Computed values

GaIn7S3Se5, Ge_In (site 1 of 7) in a sheet, site fraction 1/14 by DFT-HSE06 → substitution energy 1.87 eV
Hf2ZrTiSe8 [P1], Sb substituting for Se (site 4 of 8), 1 in 16 by DFT-r2SCAN (remark: doubtful: it includes the strain energy of another functional's geometry) → substitution energy 2.76 eV